Task: estimate the r²SCAN result for VScSi [P4/nmm, #129].
Answer: formation energy from the elements -0.7 eV/atom

Q: What does rev-vdW-DF2 give for KMgRhF6 [R3] (no spin)?
A: The formation energy from the elements is -2.6 eV/atom.

Q: What does r²SCAN give for Ni$_3$YKAs$_3$O [P4/nmm, #129]?
A: The atomic volume is 18 A^3/atom.

Q: What does r2SCAN+rVV10, averaged at 300 K give for Bi3O2SBr3 [P4mm]?
A: The average effective mass of holes is 0.22 mₑ.

Task: estimate the r²SCAN result for CaLi$_2$SiTe$_4$ [I$\bar{4}$2m, #121].
Answer: r2SCAN starting-point direct band gap 0.84 eV

Task: estimate the r2SCAN+rVV10 result for Tl2PdCl4 [P4/mmm].
Answer: volumetric mass density 5.26 g/cm³, energy above the lowest-energy combination of other phases 11 meV/atom and E$_{coh}$ 3.07 eV/atom

Q: What does r²SCAN give for BePtTh [P$\bar{6}$m2, #187]?
A: The formation energy from the elements is -0.8 eV/atom.

Q: What does r2SCAN+rVV10 give for AgCNO [Cmcm, #63]?
A: The static ε$_r$ is 9.

Task: estimate the r2SCAN+rVV10 result for ScO$_2$H [Cmc2$_1$, #36].
Answer: computed bandgap 5.0 eV

Task: estimate the GGA-PBE result for Ga$_2$Na [P4/nmm, #129].
Answer: computed bandgap 0.0 eV

Q: What does r2SCAN, from the optical spectrum give for NiAs-type BiPt [P6$_3$/mmc, #194]?
A: The Drude plasma energy ħω_p is 7.25 eV.

Q: What does GGA-PBEsol give for Ir$_3$Pa [Pm$\bar{3}$m, #221]?
A: The bulk resistivity at room temperature is 6 μΩ-cm.